| formula | space group | system | method | remark | result |
|---|---|---|---|---|---|
| tetragonal MnMgN2(1 1 0) surface | I-42d | 6.4 Å thin film | PBEsol | doubtful | mean distance to the nearest neighbour 1.791 Å; distance between the film's outermost nuclei 5.109 Å; shortest distance between two atoms 1.643 Å |
| hexagonal Pb2Mg(11-20) surface | P-6m2 | 5.2 Å thin film | PBEsol | - | mean distance to the nearest neighbour 3.115 Å; distance between the film's outermost nuclei 3.174 Å; shortest distance between two atoms 3.031 Å |
| SnO | Pmn21 | sheet, 3 layers | r²SCAN+D3(BJ) | - | mean distance to the nearest neighbour 2.122 Å; height between the outermost atoms 14.26 Å; mean spacing of the layers 5.805 Å |
| GaFe3 | - | (111)-oriented film, thickness ≈ 8 Å, Mn substituted for the outermost Fe | PBE | - | mean distance to the nearest neighbour 2.574 Å; height between the outermost atoms 6.582 Å; distance from a replaced site to the nearest atom of the rest of the film 2.592 Å |
| L12 Fe3Al(1 1 1) surface | - | 8.3 Å thin film | PBEsol | - | mean distance to the nearest neighbour 2.470 Å; distance between the film's outermost nuclei 6.629 Å; shortest distance between two atoms 2.446 Å |
| tetragonal MnRbSb(1 0 0) surface | P4/nmm | 9.2 Å thin film | PBEsol | not the ground state | mean distance to the nearest neighbour 2.900 Å; distance between the film's outermost nuclei 7.779 Å; shortest distance between two atoms 2.577 Å |
| PtSeTe | P3m1 | (11-20) surface, 3.9 Å film | PBE | - | mean distance to the nearest neighbour 2.522 Å; distance between the film's outermost nuclei 2.455 Å; shortest distance between two atoms 2.512 Å |
| face-centered cubic cobalt metal(1 1 1) surface | - | 18.3 Å thin film | PBE | - | mean distance to the nearest neighbour 2.458 Å; distance between the film's outermost nuclei 16.15 Å; shortest distance between two atoms 2.432 Å |
| CoCuSn2 | P-3m1 | (10-10) surface, 10.3 Å film | PBEsol | - | mean distance to the nearest neighbour 2.519 Å; distance between the film's outermost nuclei 8.842 Å; shortest distance between two atoms 2.494 Å |
| alpha-tungsten diphosphide(1 0 0) surface | - | 11.2 Å thin film | PBE | - | mean distance to the nearest neighbour 2.422 Å; distance between the film's outermost nuclei 9.526 Å; shortest distance between two atoms 2.252 Å |
| 1H-CaAlSi | P-6m2 | (11-20) surface, 10.5 Å film | PBEsol | - | mean distance to the nearest neighbour 2.678 Å; distance between the film's outermost nuclei 8.778 Å; shortest distance between two atoms 2.410 Å |
| monoclinic SnTaSe4 | P2/m | 2D sheet, 1 layer thick | PBE+D3(BJ) | doubtful: the cell's symmetry or starting geometry may have kept it from a lower structure | mean distance to the nearest neighbour 2.625 Å |